Computed values

HSE06 gives Cu4NiSn (#5) a bulk modulus B of 127 GPa.